Calculated properties

r²SCAN gives Y2Pt5Ga [I4mm, #107] an interband ε_2 at 0.5 eV of 58, an interband ε_2 at 0.75 eV of 40, an interband ε_2 at 1 eV of 37, an interband ε_2 at 1.25 eV of 41, an interband ε_2 at 1.5 eV of 30 and an interband ε_2 at 2 eV of 29. r²SCAN gives W4Cr [I4/m] an average QTAIM charge of W of -0.09 e and an average QTAIM charge of Cr of 0.34 e. r²SCAN gives ScMgSn2 [I4/mmm, #139] an interband ε_2 at 0.5 eV of 68, an interband ε_2 at 0.75 eV of 55, an interband ε_2 at 1 eV of 26, an interband ε_2 at 1.25 eV of 26, an interband ε_2 at 1.5 eV of 29 and an interband ε_2 at 2 eV of 31. r2SCAN + spin-orbit coupling predicts that SnCO3 [Pnma] has a valence-band spin splitting Δ_v of 0.00 meV, an α (VB spin splitting) of 0.00 eV Å, a conduction-electron spin splitting of 0.00 meV and a spin-splitting parameter α of the conduction band of 0.00 eV Å.